Computed values

When the N-N pair (N_i–N_i) in 4H-silicon carbide (4H polytype, charge -1, spin 1/2, about C1 symmetry, nucleus: Si with 4 C at 1.85 to 1.90 Å, 2.52 Å from the atom with the most spin) is calculated with HSE06 (remark: this charge is never the stable one; the isotropic part lacks core polarization), the ²⁹Si isotropic hyperfine coupling constant is -127 MHz and the silicon-29 dipolar hyperfine coupling constant (A∥ − A_iso)/2 is -11.8 MHz.
We ran HSE06 on the N-N pair (N_O–N_O) in α-quartz silicon dioxide (charge +1, spin 1/2, about C1 symmetry, nucleus: Si with 3 O at 1.59 to 1.62 Å and 1 N at 1.85 Å, 2.79 Å from the atom with the most spin) (remark: the isotropic part lacks core polarization) and found that its ²⁹Si isotropic hyperfine coupling constant is 17.1 MHz and its silicon-29 dipolar hyperfine coupling constant (A∥ − A_iso)/2 is 0.51 MHz.
We ran HSE06 on the Fe-B pair (Fe_i–B_Si) in diamond cubic silicon (space group #227) (charge 0, spin 3/2, about C3v symmetry, nucleus: Si with 4 Si at 2.36 to 2.39 Å and 1 Fe at 2.81 Å, 2.81 Å from the atom with the most spin, mean of 3 alike) (remark: the isotropic part lacks core polarization) and found that its ²⁹Si isotropic hyperfine coupling constant is -6.67 MHz and its silicon-29 dipolar hyperfine coupling constant (A∥ − A_iso)/2 is 0.83 MHz.
When the H-Al pair (H_i–Al_Si) in orthorhombic disilicon dinitride oxide (space group #36) (charge +1, spin 1/2, about C1 symmetry, nucleus: Si with 1 O at 1.61 Å and 3 N at 1.70 to 1.77 Å, 1.77 Å from the atom with the most spin) is calculated with r2SCAN on HSE06 geometries (remark: the isotropic part lacks core polarization), the ²⁹Si isotropic hyperfine coupling constant is 22.2 MHz and the silicon-29 dipolar hyperfine coupling constant (A∥ − A_iso)/2 is 0.35 MHz.
We ran HSE06 on the H-Ti pair (H_i–Ti_Si) in beta-silicon nitride (charge 0, spin 1/2, about Cs symmetry, nucleus: Si with 4 N at 1.67 to 1.78 Å, 2.81 Å from the atom with the most spin) (remark: the isotropic part lacks core polarization) and found that its ²⁹Si isotropic hyperfine coupling constant is -36.9 MHz and its silicon-29 dipolar hyperfine coupling constant (A∥ − A_iso)/2 is -1.13 MHz.
We ran r2SCAN on HSE06 geometries on the H-C pair (H_i–C_Si) in zinc-blende Si0.5Ge0.5 (space group #216) (an ordered alloy, charge 0, spin 1/2, about C3v symmetry, nucleus: Si with 4 Ge at 2.39 to 2.40 Å, 5.81 Å from the atom with the most spin, mean of 3 alike) (remark: the isotropic part lacks core polarization) and found that its ²⁹Si isotropic hyperfine coupling constant is -29.5 MHz and its silicon-29 dipolar hyperfine coupling constant (A∥ − A_iso)/2 is -2.90 MHz.